RPBE at r2SCAN's lattice predicts that Cl on C's site in 4H-SiC (P63mc) (4H polytype, charge 0, Cs symmetry, atom: the defect's Cl, with 4 Si as neighbours) has a highest local vibrational mode (LVM) frequency with only this atom allowed to move of 275 cm^-1.
r2SCAN meta-GGA gives a defect pair of titanium at the aluminum position and a hydrogen interstitial defect (Ti$_{Al}$–H$_{i}$) in w-AlN (charge -1, Cs symmetry, atom: the defect's H, with 1 Ti and 2 Al as neighbours) a highest local vibrational mode (LVM) frequency with only this atom allowed to move of 1841 cm^-1, a single-atom vibrational frequency along the axis of intermediate stiffness with all other atoms frozen of 1537 cm^-1 and a lowest vibrational wavenumber from the single-atom partial Hessian (all other atoms frozen) of 1211 cm^-1.